Formula; Space group; System; observed; Functional; Remark; Result
Ta₂MnPd₉; I4/mmm; +1.2% uniaxial strain along [100]; -; r²SCAN; not the ground state; "c-axis lattice parameter 23.39 angstrom; ρ 12.54 g/cm^3; average nearest-neighbour interatomic distance 2.750 angstrom; min. Pd–1NN distance 2.739 angstrom; maximum distance from Pd to its first-shell neighbors 2.829 angstrom; average Poisson strain -0.341 %"
TaV3Pd4; Fmm2; -; -; r²SCAN; -; "c-axis lattice parameter 12.03 angstrom; ρ 10.66 g/cm^3; average nearest-neighbour interatomic distance 2.603 angstrom"
α-Sr₂VO₄; -; -1.5% biaxial strain in the (100) plane; unstrained Sr2VO4 (K2NiF4 type, I4/mmm): a = 3.837, c = 12.576 Å (powder, X-ray and neutron diffraction); r²SCAN; -; "c-axis lattice parameter 12.55 angstrom; ρ 5.342 g/cm^3; average nearest-neighbour interatomic distance 2.076 angstrom; min. Sr–1NN distance 2.450 angstrom; maximum distance from Sr to its first-shell neighbors 2.686 angstrom; perpendicular strain ε⊥ along the (100) normal 1.157 %"
MgBe₂Zn₂S₅; R3m; -3% biaxial strain in the (10-10) plane; -; HSE06; -; "c-axis lattice parameter 44.57 angstrom; ρ 3.166 g/cm^3; average nearest-neighbour interatomic distance 2.185 angstrom; min. Be–1NN distance 2.049 angstrom; maximum distance from Be to its first-shell neighbors 2.268 angstrom; perpendicular strain ε⊥ along the (101̄0) normal 2.697 %"
Ta₄Nb₃W; P4/mmm; -1.6% uniaxial strain along [100]; -; r²SCAN; -; "c-axis lattice parameter 13.27 angstrom; ρ 13.94 g/cm^3; average nearest-neighbour interatomic distance 2.829 angstrom; min. W–1NN distance 2.801 angstrom; maximum distance from W to its first-shell neighbors 2.801 angstrom; average Poisson strain 0.643 %"
rhombohedral graphite (C); R-3m; -1.5% uniaxial strain along [11-20]; "unstrained C (graphite, P63/mmc): density = 2267 kg/m³; unstrained C (rhombohedral graphite, R-3m): a = 2.461, c = 10.072 Å"; r²SCAN+rVV10; -; "c-axis lattice parameter 10.01 angstrom; ρ 2.315 g/cm^3; average nearest-neighbour interatomic distance 1.406 angstrom; min. C–1NN distance 1.406 angstrom; maximum distance from C to its first-shell neighbors 1.419 angstrom; average Poisson strain 0.043 %"
ordered Al₂Sn₀.₅Ge₀.₅Te; I4̄; +2.4% uniaxial strain along [110]; -; HSE06; -; "c-axis lattice parameter 12.13 angstrom; ρ 3.989 g/cm^3; average nearest-neighbour interatomic distance 2.565 angstrom; min. Ge–1NN distance 2.472 angstrom; maximum distance from Ge to its first-shell neighbors 2.486 angstrom; average Poisson strain -0.576 %"
Sn₇S₆Se; R3̄; +2.25% biaxial strain in the (11-20) plane; -; GGA-PBEsol; -; "c-axis lattice parameter 10.23 angstrom; ρ 5.314 g/cm^3; average nearest-neighbour interatomic distance 2.861 angstrom; min. S–1NN distance 2.835 angstrom; maximum distance from S to its first-shell neighbors 2.965 angstrom; perpendicular strain ε⊥ along the (112̄0) normal -2.086 %"